beta-Si$_{3}$N$_{4}$, V$_{N}$-V$_{Si}$ associate, +1 charge state, total spin 1, N site with 3 bonds to Si averaging 1.73 Å, approximate point group C1 / PBEsol on HSE06 geometries / total spin population on the N atoms 1.94 electrons / total spin population on the Si atoms 0.06 electrons